Relaxed structures from a DFT study of interstitial H near the interface of ZrO2/SiO2 on Si(001)

They can include metastable forms and reference structures, such as a clean host or a free molecule. Learned potentials proposed many of the starting structures, and made any amorphous part.

A periodic cell (H5O130Si122Zr33, charge +1), relaxed in r2SCAN:
290
Lattice="10.8885 0 0 0 10.8885 0 1.0815 -0.3679 38.1182" pbc="T T T"
O 2.855 2.752 0.148
O 8.318 8.13 0.199
Si 4.033 3.877 0.312
Si 9.454 9.293 0.301
Si 1.591 1.762 0.447
Si 1.992 7.065 0.427
Si 4.091 9.398 0.435
Si 7.191 7 0.516
Si 7.509 1.819 0.591
Si 9.181 3.598 0.628
Si 2.822 0.07 1.63
Si 0.234 8.171 1.579
Si 8.476 0.042 1.744
Si 5.672 2.799 1.675
Si 8.301 5.407 1.81
Si 3.029 5.479 1.753
Si 5.627 8.219 1.765
Si 0.1 2.789 1.882
Si 4.268 1.394 2.995
Si 9.776 6.811 3.022
Si 1.529 9.554 3.025
Si 1.559 4.176 3.101
Si 7.028 9.592 3.073
Si 9.783 1.314 3.219
Si 6.926 4.123 3.178
Si 4.345 6.823 3.155
Si 5.624 0.046 4.408
Si 2.927 2.753 4.4
Si 2.911 8.208 4.409
Si 8.399 8.184 4.394
Si 0.255 -0.033 4.519
Si 8.348 2.726 4.462
Si 0.21 5.509 4.465
Si 5.646 5.483 4.558
Si 1.607 1.388 5.815
Si 6.98 1.381 5.803
Si 4.251 4.096 5.824
Si 9.732 4.107 5.799
Si 1.567 6.863 5.805
Si 7.057 6.851 5.83
Si 9.734 9.514 5.819
Si 4.284 9.559 5.788
Si 8.361 0.013 7.135
Si 2.95 0.032 7.186
Si 0.213 2.744 7.156
Si 5.636 2.744 7.162
Si 2.91 5.487 7.155
Si 8.393 5.465 7.188
Si 0.205 8.175 7.187
Si 5.66 8.205 7.162
Si 4.316 1.39 8.548
Si 9.716 1.374 8.5
Si 1.563 4.129 8.513
Si 6.999 4.096 8.522
Si 4.293 6.822 8.516
Si 1.57 9.541 8.526
Si 7.029 9.561 8.525
Si 9.746 6.821 8.561
Si 5.695 0.033 9.894
Si 11.055 -0.008 9.855
Si 8.347 2.719 9.876
Si 2.956 2.797 9.858
Si 5.648 5.458 9.887
Si 11.101 5.456 9.908
Si 2.95 8.19 9.883
Si 8.368 8.192 9.9
Si 1.564 1.392 11.096
Si 9.687 4.096 11.217
Si 1.586 6.83 11.247
Si 6.992 6.83 11.245
Si 4.357 9.541 11.225
Si 7.029 1.367 11.312
Si 4.318 4.114 11.296
Si 9.705 9.548 11.294
Si 2.972 0.097 12.422
Si 11.061 2.666 12.454
Si 2.966 5.519 12.633
Si 8.347 5.479 12.595
Si 11.108 8.184 12.606
Si 8.329 -0.03 12.726
Si 5.678 2.736 12.681
Si 5.684 8.185 12.664
Si 1.527 4.047 13.738
Si 1.676 9.615 13.764
Si 4.283 1.317 13.958
Si 9.79 1.334 13.952
Si 7.024 4.131 14.039
Si 9.734 6.828 13.968
Si 4.262 6.909 14.081
Si 7.002 9.491 14.19
Si 2.622 2.517 15.085
Si 10.941 5.192 15.102
Si 0.564 0.189 15.182
Si 8.735 2.986 15.203
Si 3.284 8.766 15.233
Si 5.866 5.754 15.342
Si 5.09 10.403 15.271
Si 8.235 7.853 15.497
O 1.571 1.392 15.654
O 9.848 4.095 15.723
O 7.056 6.77 15.815
H 0.839 5.819 16.189
O 3.061 3.342 16.423
O 8.155 2.218 16.529
O 11.192 10.235 16.578
H 5.354 -0.055 16.677
O 2.483 8.62 16.696
O 5.163 5.345 16.761
O 8.894 8.105 17
Si 1.279 9.338 17.529
Si 7.875 2.693 18.041
Si 2.581 3.386 17.961
O 6.451 3.467 18.042
O 10.017 5.916 18.031
O 1.061 3.983 18.093
Si 5.31 4.604 18.171
Si 9.785 7.508 18.221
O 11.226 8.238 18.253
O 9.221 3.475 18.54
O 2.645 1.897 18.567
O 3.811 4.197 18.675
Si 10.497 4.495 18.654
O 1.969 10.237 18.69
O 7.586 1.426 18.979
O 5.925 5.545 19.352
Si 2.053 0.74 19.496
O 9.035 7.743 19.681
O 11.446 1.229 19.929
O 6.7 10.059 20.013
O 10.735 4.723 20.24
Si 7.577 0.524 20.294
O 9.145 0.188 20.606
O 2.953 0.556 20.834
Si 6.366 5.137 20.853
Si 10.435 0.98 21.138
O 7.822 4.511 21.146
Si 9.218 7.966 21.275
Zr 5.999 8.742 21.281
O 5.287 4.091 21.508
O 7.053 1.236 21.646
O 6.338 6.597 21.583
O 10.368 8.937 21.702
Zr 9.735 4.414 21.843
O 3.286 5.729 21.79
O 10.063 2.359 21.973
O 4.159 8.204 22.027
O 9.356 6.555 22.126
O 7.847 8.521 22.065
O 2.827 3.124 22.211
Si 3.903 4.316 22.276
O 1.558 7.637 22.271
O 11.175 0.265 22.406
Si 3.03 7.145 22.505
O 5.423 10.231 22.581
Zr 3.109 0.999 22.738
O 11.321 4.77 23.199
Zr 0.71 9.196 23.228
Zr 7.584 6.568 23.37
O 2.625 9.937 23.386
Zr 6.598 0.845 23.542
O 4.84 1.859 23.64
O 1.647 1.758 23.88
O 3.881 4.509 23.944
O 8.873 4.818 23.993
O 6.479 4.954 23.961
Zr 10.45 1.49 24.074
O 8.429 1.939 24.083
Zr 4.514 9.187 24.15
Zr 1.858 3.774 24.244
O 3.352 7.182 24.178
O 5.906 7.562 24.157
Zr 10.455 5.987 24.751
O 8.759 7.397 24.825
O 11.482 7.8 24.796
O 6.328 10.122 24.889
O 10.614 10.545 24.859
Zr 5.046 5.889 25.117
Zr 7.555 3.577 25.156
O 3.811 0.176 25.276
O 10.986 3.036 25.356
O 6.574 1.66 25.6
O 1.388 5.426 25.556
Zr 4.532 2.211 25.791
O 2.707 2.996 26.021
O 5.613 3.986 26.107
Zr 2.138 7.223 26.16
O 3.906 8.631 26.246
O 6.696 6.315 26.494
O 3.766 5.965 26.654
O 9.834 5.953 26.666
Zr 6.809 -0.184 26.808
Zr 8.421 7.461 26.841
H 4.75 8.559 26.81
O 8.539 9.645 26.759
Zr 10.514 10.322 26.949
O 1.483 0.751 27.046
O 1.398 9.117 26.976
O 8.017 3.746 27.053
Zr 3.075 10.506 27.1
O 9.904 1.374 27.155
Zr 0.953 2.71 27.293
O 4.681 1.032 27.511
O 5.946 9.095 27.648
Zr 6.535 4.921 28.081
O 10.112 7.934 28.071
O 1.894 6.813 28.193
O 7.248 1.125 28.319
O 10.404 3.9 28.327
O 2.253 3.762 28.47
Zr 8.898 2.447 28.557
O 4.914 3.772 28.702
Zr 3.428 5.444 28.696
O 8.125 6.181 28.669
Zr 10.058 5.855 28.915
O 5.245 6.468 29.001
O 2.923 9.618 29.031
O 10.671 10.305 29.037
Zr 0.936 8.508 29.148
Zr 5.591 1.865 29.408
O 0.866 1.881 29.528
O 7.324 3.461 29.567
Zr 5.68 8.437 29.591
O 5.397 -0.265 29.986
O 3.668 1.542 30.041
O 11.102 6.987 30.286
Zr 2.304 2.997 30.401
O 9.245 1.843 30.457
O 2.82 5.151 30.548
O 7.382 8.325 30.461
Zr 10.891 0.485 30.784
Zr 3.545 10.42 30.766
O 9.59 4.675 30.908
O 4.409 8.538 31.137
O 1.052 9.407 31.053
O 5.848 2.518 31.444
Zr 7.934 3.264 31.6
O 1.927 0.924 31.825
O 1.048 3.708 31.916
Si 7.715 8.453 32.05
O 3.529 3.437 32.232
Si 10.578 4.551 32.176
O 7.065 4.963 32.238
O 9.188 7.909 32.291
Zr 11.187 7.946 32.361
O 9.88 0.065 32.477
O 2.425 7.257 32.489
O 7.451 9.981 32.489
Si 4.831 2.634 32.715
Zr 2.531 5.22 32.698
O 7.834 1.722 32.822
O 11.222 5.88 32.815
O 6.538 7.608 32.871
O 3.159 9.888 32.945
Si 8.403 0.25 33.129
O 4.232 1.158 33.078
Si 2.716 0.533 33.225
O 4.742 5.989 33.18
Zr 4.07 8.012 33.239
O 9.733 3.659 33.274
Si 6.393 5.979 33.27
O 5.436 3.343 34.049
O 11.173 8.773 34.151
O 1.884 0.832 34.532
O 2.412 5.238 34.648
O 8.244 0.084 34.746
O 7.194 5.88 34.68
Si 9.962 3.482 34.941
O 3.393 7.638 35.068
O 11.492 2.939 35.27
O 8.77 2.536 35.439
O 9.235 7.512 35.425
O 3.471 2.58 35.516
O 9.619 4.954 35.498
Si 5.103 2.826 35.583
Si 10.724 8.183 35.587
O 6.184 1.591 35.712
Si 1.935 2.01 35.662
Si 8.469 6.103 35.678
Si 2.404 6.479 35.691
Si 7.798 1.266 35.763
O 11.787 7.014 35.932
O 5.435 3.832 36.819
O 10.792 9.264 36.818
O 1.848 1.314 37.116
O 2.821 5.896 37.141
O 7.832 6.042 37.165
O 8.154 0.807 37.256
H 5.817 9.593 37.334
H 10.746 3.647 37.414
O 4.093 7.888 38.078

A periodic cell (H5O130Si122Zr33, charge +1), relaxed in r2SCAN:
290
Lattice="10.8885 0 0 0 10.8885 0 1.0815 -0.3679 38.1182" pbc="T T T"
O 2.86 2.741 0.142
O 8.321 8.119 0.2
Si 4.036 3.867 0.311
Si 9.457 9.282 0.302
Si 1.595 1.75 0.439
Si 1.991 7.049 0.428
Si 4.091 9.382 0.434
Si 7.197 6.987 0.52
Si 7.511 1.811 0.592
Si 9.182 3.588 0.627
Si 2.823 0.057 1.627
Si 0.236 8.159 1.581
Si 8.477 0.031 1.743
Si 5.674 2.788 1.675
Si 8.305 5.396 1.814
Si 3.031 5.466 1.754
Si 5.629 8.207 1.766
Si 0.103 2.776 1.876
Si 4.269 1.382 2.995
Si 9.778 6.8 3.026
Si 1.531 9.543 3.026
Si 1.56 4.163 3.101
Si 7.029 9.581 3.073
Si 9.786 1.304 3.217
Si 6.928 4.112 3.18
Si 4.346 6.812 3.156
Si 5.626 0.035 4.409
Si 2.929 2.741 4.401
Si 2.913 8.197 4.411
Si 8.4 8.174 4.396
Si 0.256 -0.043 4.52
Si 8.35 2.715 4.463
Si 0.212 5.497 4.467
Si 5.647 5.473 4.56
Si 1.608 1.377 5.816
Si 6.982 1.37 5.805
Si 4.252 4.085 5.826
Si 9.734 4.097 5.802
Si 7.058 6.842 5.832
Si 1.569 6.852 5.807
Si 4.285 9.548 5.79
Si 9.735 9.504 5.82
Si 8.361 0.003 7.138
Si 2.952 0.022 7.188
Si 0.215 2.733 7.159
Si 5.638 2.734 7.164
Si 2.911 5.476 7.158
Si 8.394 5.455 7.191
Si 0.206 8.165 7.189
Si 5.662 8.196 7.165
Si 9.718 1.364 8.502
Si 1.564 4.119 8.518
Si 7.001 4.086 8.526
Si 4.295 6.811 8.519
Si 1.571 9.531 8.528
Si 7.029 9.551 8.53
Si 4.317 1.382 8.551
Si 9.747 6.811 8.565
Si 5.695 0.026 9.897
Si 11.057 -0.018 9.858
Si 8.349 2.709 9.88
Si 2.957 2.787 9.863
Si 5.649 5.448 9.889
Si 11.101 5.446 9.913
Si 2.951 8.18 9.886
Si 8.369 8.182 9.905
Si 1.565 1.382 11.102
Si 9.688 4.085 11.224
Si 6.992 6.819 11.25
Si 4.356 9.534 11.227
Si 7.03 1.359 11.316
Si 4.319 4.105 11.301
Si 1.587 6.82 11.25
Si 9.707 9.539 11.298
Si 2.969 0.085 12.43
Si 11.065 2.656 12.465
Si 2.967 5.511 12.637
Si 8.344 5.464 12.601
Si 11.111 8.174 12.61
Si 8.331 -0.038 12.729
Si 5.679 2.727 12.687
Si 5.683 8.179 12.663
Si 1.534 4.037 13.749
Si 1.673 9.606 13.777
Si 4.284 1.307 13.961
Si 9.79 1.324 13.961
Si 9.735 6.815 13.966
Si 7.02 4.122 14.052
Si 4.259 6.91 14.081
Si 7.003 9.482 14.189
Si 2.629 2.506 15.098
Si 10.942 5.183 15.106
Si 0.563 0.181 15.197
Si 8.735 2.976 15.213
Si 3.283 8.763 15.247
Si 5.858 5.757 15.344
Si 5.094 10.395 15.276
Si 8.237 7.844 15.49
O 1.572 1.385 15.66
O 9.85 4.086 15.728
O 7.059 6.762 15.816
H 0.842 5.813 16.19
O 3.075 3.312 16.444
O 8.167 2.207 16.544
O 11.2 10.238 16.6
H 5.362 -0.06 16.679
O 2.49 8.626 16.715
O 5.131 5.377 16.759
O 8.908 8.101 16.985
Si 1.286 9.341 17.554
Si 7.87 2.713 18.044
Si 2.593 3.371 17.981
O 6.472 3.527 18.001
O 10.025 5.91 18.022
O 1.069 3.969 18.097
Si 5.307 4.634 18.166
Si 9.787 7.503 18.214
O 11.226 8.236 18.265
O 2.662 1.893 18.616
O 9.229 3.469 18.552
O 3.82 4.198 18.683
Si 10.507 4.492 18.653
O 1.975 10.236 18.72
O 7.514 1.472 18.995
O 5.918 5.576 19.346
Si 2.063 0.733 19.541
O 9.009 7.733 19.659
O 11.454 1.226 19.955
O 6.661 10.079 20.02
O 10.747 4.739 20.236
Si 7.55 0.539 20.288
O 9.126 0.21 20.546
Si 6.372 5.175 20.845
O 2.943 0.547 20.892
Si 10.401 0.991 21.129
O 7.829 4.545 21.127
Si 9.213 7.983 21.247
Zr 5.981 8.783 21.32
O 5.305 4.118 21.501
O 6.347 6.634 21.578
O 10.393 8.939 21.619
O 7.063 1.224 21.668
Zr 9.736 4.436 21.831
O 3.278 5.723 21.76
O 10.039 2.38 21.953
O 4.135 8.213 21.994
O 9.355 6.582 22.119
O 7.858 8.561 22.059
O 2.862 3.113 22.218
Si 3.916 4.324 22.263
O 1.54 7.623 22.264
O 11.068 0.257 22.424
Si 3.018 7.141 22.473
O 5.359 10.286 22.611
Zr 3.165 0.995 22.796
O 11.321 4.775 23.19
Zr 0.684 9.195 23.197
Zr 7.596 6.607 23.367
O 2.58 9.929 23.375
Zr 6.598 0.851 23.558
O 4.909 1.944 23.665
O 1.63 1.763 23.84
O 3.884 4.531 23.929
O 6.489 4.989 23.939
O 8.882 4.85 23.997
Zr 10.44 1.501 24.06
O 8.421 1.976 24.077
O 3.355 7.162 24.14
O 5.903 7.597 24.136
Zr 1.862 3.785 24.224
Zr 4.452 9.178 24.181
Zr 10.476 6.002 24.757
O 8.769 7.432 24.827
O 11.483 7.821 24.785
O 6.278 10.139 24.935
O 10.579 10.563 24.868
Zr 7.565 3.614 25.134
Zr 5.039 5.91 25.082
O 3.754 0.288 25.18
O 10.998 3.055 25.349
O 1.413 5.448 25.533
O 6.616 1.664 25.641
Zr 4.542 2.224 25.8
O 2.72 3 26.007
O 5.626 4.005 26.073
Zr 2.156 7.283 26.136
O 3.783 8.717 26.142
O 6.701 6.323 26.472
O 3.791 6.01 26.647
O 9.837 5.976 26.666
Zr 6.799 -0.094 26.801
Zr 8.412 7.484 26.834
O 8.508 9.686 26.787
Zr 10.489 10.358 26.947
O 1.465 0.757 27.009
O 8.021 3.759 27.045
H 5.319 8.553 27.02
O 1.331 9.123 26.995
Zr 3.052 10.466 27.015
O 9.898 1.413 27.162
Zr 0.953 2.711 27.267
O 4.741 0.92 27.46
O 6.016 8.945 27.596
Zr 6.531 4.921 28.046
O 10.071 7.941 28.098
O 1.89 6.828 28.182
O 10.42 3.923 28.327
O 7.269 1.136 28.353
O 2.265 3.755 28.455
Zr 8.915 2.49 28.569
O 4.921 3.712 28.639
Zr 3.397 5.453 28.66
O 8.105 6.184 28.657
Zr 10.043 5.876 28.911
O 5.236 6.44 29.004
O 2.893 9.636 28.994
O 10.648 10.32 29.047
Zr 0.916 8.523 29.137
Zr 5.602 1.878 29.4
O 0.877 1.884 29.521
O 7.323 3.481 29.569
Zr 5.676 8.379 29.656
O 5.391 10.543 29.923
O 3.691 1.523 30.023
O 11.1 6.995 30.286
Zr 2.321 2.991 30.386
O 9.258 1.869 30.467
O 2.843 5.144 30.533
O 7.38 8.281 30.504
Zr 3.53 10.398 30.724
Zr 10.895 0.497 30.78
O 9.584 4.685 30.907
O 1.067 9.412 31.048
O 4.377 8.493 31.129
O 5.852 2.513 31.434
Zr 7.937 3.274 31.601
O 1.95 0.925 31.807
O 1.054 3.709 31.89
Si 7.724 8.445 32.089
O 3.536 3.43 32.225
Si 10.584 4.55 32.165
O 7.063 4.972 32.242
O 9.195 7.903 32.323
Zr 11.198 7.946 32.356
O 9.884 0.069 32.474
O 2.424 7.255 32.502
O 7.457 9.983 32.487
Si 4.84 2.633 32.713
Zr 2.535 5.216 32.686
O 7.835 1.725 32.819
O 11.232 5.875 32.806
O 6.536 7.615 32.908
O 3.178 9.886 32.926
Si 8.409 0.256 33.126
O 4.252 1.158 33.084
Si 2.737 0.533 33.208
O 4.74 5.99 33.185
O 9.745 3.654 33.266
Si 6.391 5.976 33.284
Zr 4.062 8.009 33.266
O 5.444 3.347 34.045
O 11.183 8.763 34.153
O 1.899 0.829 34.514
O 2.415 5.229 34.638
O 8.251 0.084 34.742
O 7.194 5.866 34.69
Si 9.972 3.477 34.934
O 3.384 7.628 35.082
O 11.501 2.931 35.262
O 8.779 2.533 35.432
O 9.233 7.505 35.425
O 3.479 2.577 35.509
O 9.628 4.949 35.49
Si 5.11 2.825 35.579
Si 10.726 8.172 35.587
O 6.192 1.591 35.705
Si 1.945 2.001 35.651
Si 8.475 6.093 35.681
Si 2.396 6.459 35.694
Si 7.805 1.266 35.76
O 11.78 6.995 35.93
O 5.439 3.827 36.819
O 10.797 9.251 36.818
O 1.857 1.301 37.104
O 2.814 5.878 37.142
O 7.843 6.025 37.169
O 8.158 0.805 37.252
H 5.815 9.576 37.331
H 10.74 3.635 37.41
O 4.094 7.87 38.075

A periodic cell (H5O130Si122Zr33, charge +1), relaxed in r2SCAN:
290
Lattice="10.8885 0 0 0 10.8885 0 1.0815 -0.3679 38.1182" pbc="T T T"
O 2.863 2.736 0.14
O 8.323 8.116 0.202
Si 4.041 3.86 0.307
Si 9.462 9.276 0.303
Si 1.601 1.742 0.439
Si 1.999 7.046 0.419
Si 4.097 9.382 0.435
Si 7.204 6.979 0.522
Si 7.516 1.807 0.597
Si 9.186 3.584 0.628
Si 2.828 0.053 1.631
Si 0.241 8.152 1.578
Si 8.482 0.026 1.745
Si 5.676 2.784 1.676
Si 3.035 5.462 1.749
Si 8.311 5.391 1.819
Si 5.633 8.2 1.764
Si 0.108 2.77 1.874
Si 4.271 1.38 2.998
Si 9.783 6.798 3.027
Si 1.533 9.539 3.026
Si 1.563 4.16 3.098
Si 7.031 9.577 3.073
Si 9.788 1.302 3.218
Si 6.929 4.109 3.182
Si 4.347 6.808 3.154
Si 5.628 0.032 4.41
Si 2.929 2.74 4.402
Si 2.914 8.194 4.411
Si 8.401 8.171 4.397
Si 8.351 2.712 4.465
Si 0.215 5.493 4.468
Si 0.258 10.842 4.52
Si 5.648 5.471 4.56
Si 1.607 1.376 5.817
Si 6.981 1.368 5.807
Si 4.252 4.084 5.827
Si 9.733 4.095 5.803
Si 7.057 6.84 5.834
Si 1.569 6.851 5.809
Si 4.284 9.546 5.791
Si 9.734 9.503 5.822
Si 8.361 0.002 7.141
Si 2.95 0.02 7.189
Si 0.213 2.732 7.161
Si 5.636 2.734 7.166
Si 2.91 5.475 7.161
Si 8.392 5.453 7.192
Si 0.204 8.164 7.191
Si 5.66 8.194 7.167
Si 9.714 1.365 8.506
Si 1.561 4.119 8.52
Si 6.997 4.086 8.528
Si 4.292 6.812 8.522
Si 1.567 9.532 8.53
Si 7.026 9.551 8.532
Si 4.313 1.383 8.552
Si 9.743 6.812 8.566
Si 5.692 0.028 9.898
Si 11.053 -0.018 9.862
Si 8.344 2.71 9.883
Si 2.952 2.787 9.866
Si 5.646 5.449 9.893
Si 11.096 5.446 9.914
Si 2.947 8.182 9.888
Si 8.365 8.182 9.908
Si 1.558 1.385 11.106
Si 9.682 4.089 11.227
Si 4.35 9.539 11.229
Si 7.023 1.361 11.32
Si 4.313 4.106 11.305
Si 1.58 6.822 11.252
Si 6.987 6.821 11.254
Si 9.701 9.541 11.301
Si 2.964 0.09 12.434
Si 11.056 2.66 12.468
Si 2.959 5.513 12.638
Si 8.339 5.468 12.607
Si 11.103 8.176 12.614
Si 8.323 -0.035 12.733
Si 5.672 2.729 12.692
Si 5.676 8.184 12.664
Si 1.523 4.041 13.751
Si 1.664 9.611 13.777
Si 4.275 1.312 13.97
Si 9.779 1.331 13.966
Si 9.727 6.821 13.975
Si 7.012 4.125 14.057
Si 4.248 6.916 14.078
Si 6.991 9.486 14.193
Si 2.616 2.513 15.103
Si 10.934 5.187 15.113
Si 0.552 0.187 15.195
Si 8.724 2.981 15.225
Si 5.847 5.765 15.339
Si 3.268 8.765 15.25
Si 5.081 10.397 15.282
Si 8.226 7.851 15.498
O 1.563 1.388 15.666
O 9.842 4.09 15.736
O 7.049 6.766 15.817
H 0.835 5.813 16.198
O 3.053 3.329 16.446
O 8.156 2.216 16.559
O 11.18 10.238 16.592
H 5.353 -0.061 16.686
O 2.466 8.622 16.715
O 5.109 5.392 16.75
O 8.885 8.112 16.998
Si 1.266 9.347 17.551
Si 2.58 3.39 17.986
O 6.462 3.557 17.999
O 10.008 5.925 18.028
Si 7.853 2.731 18.055
O 1.056 3.984 18.115
Si 5.293 4.659 18.161
Si 9.764 7.516 18.228
O 11.203 8.254 18.278
O 2.663 1.91 18.616
O 9.216 3.483 18.565
O 3.808 4.221 18.683
Si 10.491 4.509 18.665
O 1.962 10.252 18.704
O 7.476 1.504 19.016
O 5.905 5.611 19.334
Si 2.055 0.746 19.53
O 8.986 7.741 19.676
O 11.444 1.248 19.933
O 6.641 10.095 20.026
O 10.724 4.769 20.246
Si 7.529 0.556 20.3
O 9.112 0.237 20.529
Si 6.35 5.2 20.834
O 2.934 0.541 20.877
Si 10.391 1.016 21.106
O 7.801 4.566 21.129
Si 9.166 7.999 21.266
Zr 5.939 8.8 21.318
O 5.271 4.14 21.467
O 6.311 6.646 21.587
O 10.323 8.975 21.65
O 7.049 1.219 21.692
O 3.211 5.736 21.698
Zr 9.709 4.461 21.839
O 10.023 2.401 21.938
O 4.094 8.216 21.956
O 2.821 3.107 22.147
O 9.312 6.603 22.146
O 7.808 8.572 22.079
Si 3.853 4.33 22.176
O 1.494 7.659 22.215
O 11.073 0.283 22.393
Si 2.965 7.155 22.422
O 5.325 10.288 22.626
Zr 3.153 0.999 22.78
O 11.291 4.81 23.19
Zr 0.659 9.215 23.189
Zr 7.555 6.624 23.387
O 2.564 9.939 23.368
Zr 6.573 0.838 23.584
O 4.884 1.948 23.667
O 1.625 1.785 23.826
O 3.839 4.535 23.845
Zr 10.431 1.522 24.025
O 8.851 4.842 24.004
O 6.468 5.006 23.989
O 8.408 1.956 24.079
O 3.282 7.15 24.096
O 5.824 7.575 24.132
Zr 1.832 3.8 24.198
Zr 4.413 9.174 24.198
Zr 10.414 5.999 24.8
O 11.422 7.823 24.768
O 10.629 10.599 24.843
O 8.665 7.415 24.898
Zr 4.912 5.876 25.002
O 6.25 10.122 24.956
Zr 7.524 3.578 25.133
O 3.734 0.295 25.187
O 10.983 3.078 25.321
O 1.368 5.451 25.543
O 6.581 1.667 25.636
Zr 4.53 2.187 25.818
O 2.72 3.039 25.974
O 5.597 4.032 26.097
Zr 2.101 7.298 26.124
O 3.703 8.723 26.113
O 6.503 6.465 26.534
O 3.745 6.032 26.619
O 9.817 6.035 26.716
O 8.611 9.773 26.667
Zr 6.787 -0.223 26.846
H 6.004 7.204 26.948
Zr 8.416 7.636 26.922
Zr 10.542 10.446 26.926
O 1.497 0.796 27.008
O 8.002 3.812 27.028
O 1.29 9.131 27.003
Zr 3.049 10.442 27.022
O 9.94 1.486 27.15
Zr 0.951 2.751 27.237
O 4.735 0.864 27.469
O 6.431 8.827 27.687
Zr 6.485 4.838 28.102
O 1.851 6.844 28.178
O 10.003 7.98 28.162
O 7.284 1.14 28.308
O 10.407 3.944 28.325
O 2.27 3.763 28.439
Zr 8.916 2.497 28.564
Zr 3.35 5.481 28.647
O 8.041 6.199 28.648
O 4.906 3.651 28.67
Zr 9.982 5.879 28.927
O 5.221 6.4 28.976
O 2.863 9.622 28.998
O 10.649 10.349 29.04
Zr 0.887 8.537 29.148
Zr 5.612 1.806 29.405
O 0.878 1.903 29.53
O 7.325 3.487 29.566
Zr 5.771 8.359 29.597
O 5.417 10.512 29.87
O 3.7 1.478 30.025
O 11.07 6.997 30.288
Zr 2.349 2.978 30.368
O 9.247 1.868 30.457
O 2.847 5.141 30.522
O 7.408 8.224 30.557
Zr 3.551 10.346 30.716
Zr 10.907 0.503 30.782
O 9.582 4.673 30.912
O 4.429 8.488 31.106
O 1.048 9.405 31.052
O 5.871 2.478 31.43
Zr 7.946 3.256 31.614
O 1.957 0.905 31.802
O 1.071 3.694 31.872
Si 7.729 8.42 32.136
O 3.557 3.416 32.205
Si 10.6 4.531 32.157
O 7.07 4.956 32.245
O 9.199 7.88 32.387
Zr 11.202 7.926 32.363
O 9.887 0.066 32.469
O 2.439 7.238 32.476
O 7.462 9.965 32.508
Si 4.852 2.611 32.705
Zr 2.552 5.201 32.679
O 7.842 1.712 32.831
O 11.247 5.855 32.8
O 3.188 9.864 32.911
O 6.532 7.598 32.954
Si 8.418 0.241 33.135
O 4.26 1.139 33.08
Si 2.746 0.51 33.198
O 4.746 5.96 33.178
Zr 4.087 7.992 33.232
O 9.762 3.632 33.259
Si 6.395 5.95 33.299
O 5.453 3.328 34.037
O 11.199 8.754 34.156
O 1.914 0.805 34.509
O 2.424 5.219 34.63
O 7.209 5.831 34.698
O 8.271 0.071 34.751
Si 9.989 3.46 34.931
O 3.405 7.617 35.055
O 11.515 2.909 35.257
O 8.791 2.522 35.432
O 9.249 7.487 35.43
O 3.49 2.558 35.504
O 9.65 4.934 35.483
Si 1.958 1.978 35.646
Si 5.12 2.808 35.574
Si 10.74 8.161 35.588
O 6.205 1.578 35.701
Si 8.493 6.073 35.683
Si 2.417 6.455 35.681
Si 7.819 1.255 35.764
O 11.802 6.991 35.929
O 5.447 3.813 36.813
O 10.804 9.241 36.819
O 1.868 1.284 37.101
O 2.839 5.877 37.13
O 7.862 6.005 37.172
O 8.166 0.8 37.257
H 5.822 9.579 37.334
H 10.742 3.628 37.409
O 4.098 7.874 38.072
